Simulation summary

formula & symmetry & case & method & formation enthalpy [eV per atom] \\
\hline
orthorhombic Co$_5$Ga & #65 & ferromagnetic configuration & PBEsol & -0.1 \\
Mg3IrO6 & R-3 & - & AM05 & -1.8 \\